{"formula": "monoclinic polymorph of HfO2 (space group P21/c)", "case": "-2% biaxial strain relative to the polar phase's (111) plane, lowest-energy orientation for this phase", "xc": "PBEsol", "remark": "not checked against measurements; the monoclinic phase is strongly distorted", "energy relative to the polar orthorhombic Pca2_1 film [meV per formula unit]": 2.1}